First-principles data

We ran r²SCAN on cubic aluminium arsenide in #216 (uniaxial tension along [100] superimposed on a constant hydrostatic pressure of 4 GPa, other stress components relaxed, stress and strain relative to the hydrostatic state) (remark: past the first instability in r2SCAN) and found that its Al-As bond length (most elongated bond of this type) under a tensile strain of 27.5% is 2.573 Å, its Al-As bond length (most elongated bond of this type) under a tensile strain of 30% is 2.592 Å, its Al-As bond length (most elongated bond of this type) under a tensile strain of 32.5% is 2.606 Å and its Al-As bond length (most elongated bond of this type) under a tensile strain of 35% is 2.617 Å.